First-principles data

formula	space group	case	functional	remark	E_vac − E_CBM [eV]
FrNa2SbS4	I-42m	(100) surface, 7.3 Å film	DFT-r2SCAN	-	3.30
K2PtCl6-type K₂TiCl₆	-	(111) surface, 11.2 Å film	DFT-PBEsol	-	4.59
Rb2NaIrBr6	P-3m1	(11-20) surface, 11.0 Å film	MS0	-	3.47
YAlN2	Pna21	(100) surface, 11.9 Å film	DFT (LDA)	-	2.05
orthorhombic KSnH	Ama2	(100) surface, 11.7 Å film	DFT-r2SCAN	-	2.64
monoclinic TlHCl₂	P2₁/m	freestanding sheet, 1 layer	DFT-PBEsol	-	3.55
Sn2PtSe6	P-31m	sheet, 1 layer	HSEsol	-	4.52
Cs2CuAuCl2Br4	I4/mmm	(100) surface, 14.9 Å film	DFT-PBEsol	-	5.11
monoclinic In₄PAs₃	Cm	(010) surface, 6.4 Å film	DFT-HSE06	-	4.29
Li2MgTiO4	I-4m2	(100) surface, 4.0 Å film	DFT-r2SCAN	-	1.93
rhombohedral CsEuS₂	R3̄m	(112̄0) surface, 4.1 Å film	DFT-r2SCAN	-	4.42
orthorhombic Ca₂Pb	Pnma	(100) surface, 7.4 Å film	DFT-r2SCAN	-	2.44
InAlO3	Pnma	(100) surface, 7.9 Å film	HISS+SOC	-	4.14
monoclinic Ga₆PAs₅	C2	(100) surface, 17.9 Å film	DFT-r2SCAN	-	4.00
trigonal CaAlSiH	P3m1	(112̄0) surface, 6.2 Å film	TASK	-	3.19
orthorhombic In₃Al₂N₂P₃	Imm2	(100) surface, 3.8 Å film	DFT-PBEsol	-	4.26
LiAuH2	R-3m	(10-10) surface, 9.1 Å film	DFT-r2SCAN	-	3.86
Ba2HfOS3	Immm	(010) surface, 10.0 Å film	DFT-r2SCAN	-	2.42
double perovskite La₂ZnTiO₆	-	(010) surface, 8.4 Å film	HSE12s	-	2.03
tetragonal Cs₂PbF₂Cl₂	I4/mmm	(100) surface, 4.9 Å film	r2SCAN+SOC	-	1.58
trigonal BaCu₂Se₂	P3̄m1	(112̄0) surface, 4.2 Å film	DFT-PBEsol	-	2.26
monoclinic In₃Ga₂P₅	C2	(100) surface, 18.0 Å film	DFT-r2SCAN	-	3.33
monoclinic Mo₃S₂SeTe₃	Cm	freestanding sheet, 2 layers	DFT-HSE06	doubtful	4.61
orthorhombic GaInAs₂	Pmc2₁	(110) surface, 7.2 Å film	DFT-r2SCAN	-	3.89
orthorhombic GaAlNP	Pmc2₁	(110) surface, 15.2 Å film	HISS	-	3.70
orthorhombic Cu₂HgSiS₂Se₂	Fmm2	(110) surface, 13.9 Å film	DFT-HSE06	-	5.28
BaMg2P2O8	P-3	(10-11) surface, 12.0 Å film	BEEF-vdW	-	2.37
LuVO4	P2/c	(001) surface, 5.1 Å film	DFT-HSE06	-	4.03
monoclinic MgSn₅Te₆	C2/m	(010) surface, 19.8 Å film	HISS	-	4.16
tetragonal SrHI	P4/nmm	freestanding sheet, 2 layers	DFT (LDA)	-	2.94
rhombohedral Pb₄SSe₂Te	R3m	(112̄0) surface, 8.7 Å film	DFT-HSE06	-	3.27
monoclinic Cd₃Hg₂S₂Te₃	Cm	(010) surface, 6.6 Å film	DFT-r2SCAN	-	4.01